Simulation summary

compound  symmetry  system  theory  remark  result
tetragonal MgAg₂SnS₄  P4̄2m, No. 111  -3% (001) biaxial strain, out-of-plane dimension fixed  PBEsol  without LO-TO splitting  highest phonon wavenumber at q = 0 (without LO–TO splitting) 386 1/cm
monoclinic GePbN₂O  Cm, No. 8  -  HLE17  doubtful  harmonic average of the effective mass of holes over crystal directions 3.133 m0
tetragonal Mg₂TaPt₃  P4/mmm, No. 123  -  optB86b-vdW  doubtful: it includes the strain energy of another functional's geometry  E_form -0.78 eV/atom
AlGa3O6  Cm  -  PBEsol  -  isotropic aggregate VS 3.820 km s⁻¹; Debye characteristic temperature from elastic data 583.6 K
tetragonal ScAgAu  I4mm, No. 107  -  HSE06  -  theoretical bandgap energy 0.00 eV
rhombohedral InAgSSe  R3̄m, No. 166  -  PBEsol  -  elastic modulus C44 10.81 GPa; polycrystalline Poisson's ratio ν (Hill average) 0.350; polycrystalline P-wave velocity 2.734 km s⁻¹; isotropic aggregate VS 1.315 km s⁻¹; Debye characteristic temperature from elastic data 156.2 K
Ba2GaNbO6  Fm-3m  -3% biaxial strain in the (111) plane  r2SCAN  -  E_strained − E_unstrained 28.84 meV atom⁻¹; mean in-plane stress σ∥ (positive = tensile) -12.29 GPa
rhombohedral Na₃WO₃F₃  R3, No. 146  -  PET-OMAD-S (machine-learned potential)  -  mean atomic volume 13.5 Å3/atom
orthorhombic Ba₄AsCl₅  Immm, No. 71  -  PBEsol  -  lowest zone-centre optic mode frequency (negative when imaginary) 41.59 1/cm; relative permittivity εr (electronic contribution, averaged over directions) 3.958; isotropically averaged refractive index n(λ → ∞) 1.990
Ba3Be3AsP2H3  R3  -  r2SCAN  -  unit-cell parameter a 7.025 angstrom; c 14.98 angstrom; density 4.504 g/cm3; mean nearest-neighbour distance 1.934 angstrom
Ag2CdSiTe4  I-42m  -  PET-OMAD-S (machine-learned potential)  without LO-TO splitting  highest phonon wavenumber at q = 0 (without LO–TO splitting) 340 1/cm
tetragonal InB₄PSb₄  I4̄, No. 82  -  PBEsol  doubtful  relative permittivity εr (electronic contribution, averaged over directions) 15.47; isotropically averaged refractive index n(λ → ∞) 3.933
HfTa2W3  Amm2  -  PBEsol  -  polycrystalline P-wave velocity 4.364 km s⁻¹; isotropic aggregate VS 2.136 km s⁻¹; Debye characteristic temperature from elastic data 278.0 K
monoclinic IrSnTe  P2₁/c, No. 14  biaxial ε∥ = -1.5%, (001) plane  HSE06  -  theoretical lowest direct bandgap 0.964 eV
tetragonal Au₂Cu₂TiS₄  I4̄2m, No. 121  -  r2SCAN  -  CBM effective mass 0.64 m0
hexagonal YPd₃Al₂  P6/mmm, No. 191  -  HSE06  -  mean atomic volume 17.5 Å3/atom